Calculated properties

crystal & case & method & remark & molecular adsorption energy (negative if bound) [eV] \\
\hline
bare W(110) & bis(cyclopentadienyl)ruthenium adsorbed, 1.13 nm² cell & optB88-vdW//r2SCAN+rVV10 & not checked against measurements; crowded by its periodic images; the adsorbed molecule has a nearly broken bond & -2.67 \\
chlorinated (-111) face of monoclinic-phase HfO2 with 2.3 singly coordinated and 6.9 bridging Cl ligands per nm² & MoCl5 adsorbed, cell footprint 1.31 nm² & HSE06-D3(BJ)//r2SCAN+rVV10 & not checked against measurements; includes the strain of a crowded layer & -0.82 \\
bare Pt(111) & HfCl4 adsorbed on a full inhibitor layer of ethanol (bound by EtOH → C2H5O* + ½ H2; 4.2 per nm²), 1.67 nm² cell & optB88-vdW//r2SCAN+rVV10 & not checked against measurements; the reference layer relaxed to a lower form & -1.42 \\
amorphous Al2O3 with 7.2 OH per nm² & Mo(C6H6)2 adsorbed on a full inhibitor layer of bis(dimethylamino)dimethylsilane (bound by SiMe2(NMe2)2 + H* → SiC4H12N* + C2H7N; 1.8 per nm²), 1.11 nm² cell & r2SCAN+rVV10 & not checked against measurements; a structure isn't fully relaxed; one patch of a glass that a learned potential made; the slab has a lower form & -0.63 \\
a-Si3N4 with 4.3 NH2/nm² and 4.3 NH/nm² & N,N-dimethylaniline adsorbed, cell footprint 1.16 nm² & ωB97M-V//r2SCAN+rVV10 & not checked against measurements; one patch of a glass that a learned potential made; the reference surface relaxed to a lower form; the slab has a lower form & -0.90 \\
amorphous SiO2 surface with an OH density of 4.1 nm⁻² & tricarbonyl(trimethylenemethane)ruthenium adsorbed on a full inhibitor layer of (tert-butyl)(dimethylamino)dimethylsilane (bound by SiMe2(tBu)(NMe2) + H* → SiC6H15* + C2H7N; 2.1 per nm²), less one molecule per cell,, cell footprint 1.45 nm² & optB88-vdW//r2SCAN+rVV10 & not checked against measurements; one patch of a glass that a learned potential made; the slab has a lower form & -0.88 \\
clean Ru(0001) & (1-ethyl-1,4-cyclohexadiene)(ethylbenzene)ruthenium adsorbed on a full inhibitor layer of acetylacetone (enol) (bound by Hacac → C5H7O2* + ½ H2; 2.5 per nm²), cell footprint 1.57 nm² & rev-vdW-DF2//r2SCAN+rVV10 & not checked against measurements & -0.91 \\
bare TiN(100) & bis(cyclopentadienyl)ruthenium adsorbed, 1.16 nm² cell & RPBE//r2SCAN+rVV10 & not checked against measurements & 0.33 \\
bare Cu(111) & bis(dimethylamino)dimethylsilane adsorbed, 0.88 nm² cell & RPBE//r2SCAN+rVV10 & not checked against measurements & 1.22 \\
clean Mo(110) & Mo(CO)6 adsorbed on a full inhibitor layer of isopropanol (bound by iPrOH → C3H7O* + ½ H2; 3.9 per nm²), less one molecule per cell,, cell footprint 1.54 nm² & optB88-vdW//r2SCAN+rVV10 & not checked against measurements & -0.63 \\